In experiments on Au (fcc, Fm-3m), the mean surface energy is 1.4 J/m². With DFT-PBE, we obtain for face-centered cubic Au (110) (13.3 Å film) a surface energy of 0.89 J/m². With SevenNet-0 (machine-learned potential), we obtain for the (10-10) surface of Pd2Si (P-62m) (11.2 Å film) a surface energy of 1.04 J/m². Calculations on NiRu (110) (P4/mmm) (16.5 Å film) with SevenNet-l3i5 (machine-learned potential) yield a surface energy of 2.24 J/m². Calculations on ordered Sc0.6In0.4N (100) (C2/m) (9.2 Å film) with DFT (LDA) (remark: doubtful: it includes the strain energy of another functional's geometry) yield a surface energy of 2.58 J/m². Calculations on the (100) surface of NbW2Mo3 (C2/m) (9.5 Å film) with DFT-r2SCAN yield a surface energy of 3.90 J/m². With DFT-PBE, we obtain for MoN2Ti (10-10) (P-3m1) (9.8 Å film) (remark: doubtful: it includes the strain energy of another functional's geometry) a surface energy of 1.90 J/m². Calculations on ordered TaAs0.5P0.5 (100) (Imm2) (8.4 Å film) with DFT-r2SCAN (remark: doubtful: it includes the strain energy of another functional's geometry) yield a surface energy of 2.57 J/m². With DFT-PBEsol, we obtain for Be3HgS2Se2 (11-20) (R3m) (7.3 Å film) a surface energy of 0.20 J/m². With SevenNet-l3i5+D3(BJ) (machine-learned potential), we obtain for thortveitite-type In2O7Si2 (110) (15.7 Å film) a surface energy of 1.04 J/m². With MACE-MPA-0 (machine-learned potential), we obtain for MoPt4V (100) (C2/m) (16.8 Å film) a surface energy of 2.14 J/m². Calculations on ordered PbS0.5Te0.5 (11-20) (P3m1) (8.6 Å film) with DFT (LDA) (remark: doubtful: it includes the strain energy of another functional's geometry) yield a surface energy of 0.39 J/m². Calculations on FeMgO2 (11-20) (R-3m) (8.9 Å film) with DFT-PBEsol yield a surface energy of 1.65 J/m². Calculations on the (11-20) surface of WC-type NbN (P-6m2) (5.9 Å film) with rVV10 (remark: doubtful: it includes the strain energy of another functional's geometry) yield a surface energy of 3.14 J/m². With PET-OMat-S (machine-learned potential), we obtain for the (010) surface of MgCu2O3 (Pmmn) (4.8 Å film) a surface energy of 1.36 J/m². Calculations on CsCl-type FeTi (110) (8.2 Å film) with EAM (force field) yield a surface energy of 1.79 J/m². With PET-OMat-S (machine-learned potential), we obtain for the (10-10) surface of HfZr2N3 (P-3m1) (5.5 Å film) a surface energy of 2.35 J/m².